WC predicts that YGa2N3 in No. 71 (remark: doubtful) has a directional harmonic mean hole mass ⟨1/mh*⟩⁻¹ of 0.626 m_e. DFT (PBEsol) gives W2MoS6O3 in No. 65 a unit-cell parameter a of 9.110 Å, a lattice constant b of 15.79 Å, a unit cell dimension c of 3.771 Å, a density ρ of 4.310 g/cc and an average nearest-neighbor distance of 2.113 Å. PET-OMat-S+D3(BJ) (machine-learned potential) gives Zn2CdO3 in No. 36 ((001) plane strained biaxially by +1%) an elastic strain energy of 1.298 meV atom⁻¹ and a mean biaxial stress (tension positive) of 1.561 GPa. MACE-MPA-0 (machine-learned potential) gives BaSrSnTiO6 in Pmmm a minimum optical phonon frequency ω_min at the Γ point (imaginary modes negative) of -250.7 cm^-1.